We ran BEEF-vdW on a neutral O interstitial defect (O_i) in rhombohedral Tl2InBiBr6 (R3) (30-atom cell, μi = μi(pure element)) (remark: doubtful: it includes the strain energy of another functional's geometry) and found that its formation enthalpy is -1.30 eV. When a neutral Se-on-Te antisite (next to 1 Hf and 2 Zr) in HfZrSe3Te (Pm) (24-atom cell, from the pure elements) is calculated with HSE06+D3(BJ) (remark: doubtful: it includes the strain energy of another functional's geometry), the formation enthalpy is -0.81 eV.